First-principles data

When a (101)-oriented Bi₂O₂S surface (No. 139) (10.9 Å thick) is calculated with PBEsol, the electron affinity is 3.2 eV.